1. Y₂Se₃ in C2/c: r2SCAN meta-GGA mean distance from the Y site to its 6 nearest neighbours 2.860 Å
2. Y2AsPSe8 in C2: rVV10 mean distance from the Y site to its 6 nearest neighbours 2.974 Å
3. Y₅GaN₆ in P2/m: HSE06 hybrid DFT mean distance from the Y site to its 6 nearest neighbours 2.410 Å
4. Y₄InGaN₆ in P2/m: HSE06 hybrid DFT mean distance from the Y site to its 6 nearest neighbours 2.399 Å
5. Y₄PAsBi₂ in P2/m: r2SCAN meta-GGA mean distance from the Y site to its 6 nearest neighbours 3.019 Å